- VO₂ in C2/m, no. 12: r2SCAN+U ρ_calc 4.05 g/cm3; vs experiment: VO2 (P21/c): density 4.65 g/cm³
- AlB2-type CaSi₂ in P6/mmm, no. 191: DFT-r2SCAN ρ_calc 2.62 g/cm3; vs experiment: CaSi2 (R-3m): density 2.5 g/cm³ (298 K)
- La2Pt4GaSb3 in P-4m2: DFT-r2SCAN ρ_calc 11.3 g/cm3
- Sb3As in Pmm2: r2SCAN+rVV10 ρ_calc 6.46 g/cm3
- Ag₅Te₂Se in C2/c, no. 15: r2SCAN+rVV10 ρ_calc 7.20 g/cm3
- Sr₂Au₃Sn₄Bi in P4̄m2, no. 115: DFT-r2SCAN ρ_calc 8.86 g/cm3
- VSb₃(PO₄)₄ in Pm, no. 6: r2SCAN+U ρ_calc 4.11 g/cm3
- SnMo(PO₄)₂ in C2/m, no. 12: r2SCAN+U ρ_calc 4.21 g/cm3
- Sr3Ga2ZrO8 in P-3m1: DFT-r2SCAN ρ_calc 5.11 g/cm3
- Fe3Sn in Pmmn: DFT-r2SCAN ρ_calc 8.39 g/cm3
- Sr2Pd4AuSb3 in P-4m2: DFT-r2SCAN ρ_calc 8.46 g/cm3
- La₂NiRh₃Sn₄ in P4̄m2, no. 115: DFT-r2SCAN ρ_calc 8.59 g/cm3
- Tb₂Os₃Si₅ in P4/mnc, no. 128: DFT-r2SCAN ρ_calc 10.5 g/cm3
- ordered K₂.₅Li₀.₅As in P6₃/mmc, no. 194: r2SCAN+rVV10 (remark: elastically unstable) ρ_calc 2.14 g/cm3
- La₃AlGe in Fmmm, no. 69: DFT-r2SCAN ρ_calc 5.99 g/cm3
- MgCoP₂O₇ in C2, no. 5: r2SCAN+U ρ_calc 3.61 g/cm3